First-principles data

Task: estimate the revPBE result for NbP (space group P63/mmc) (started as NiAs type) (remark: doubtful: it includes the strain energy of another functional's geometry).
Answer: ΔE relative to I41md 55.01 meV atom⁻¹